Calculated properties

At the a mean-field microkinetic model on optB88-vdW//rev-vdW-DF2 (worse than guessing on published processes) level, thermal ALD of Ru on Ru(10-15) from Ru(EtCp)2, then O2 (doses: 10 Pa for 2 s then 100 Pa for 10 s, with 5 s purges) (remark: this model missed its lab check; every site acts as a step edge in the model; the precursor already loosens a ligand as it lands; the model has no sink for the precursor's carbon, so any that stays limits growth; saturation is unsure, as dense layers rebuild the surface; self-limited growth) shows a net Ru growth per cycle at 200 °C of 1.4 atoms/nm², a net Ru growth per cycle at 300 °C of 1.6 atoms/nm² and a net Ru growth per cycle at 400 °C of 1.7 atoms/nm².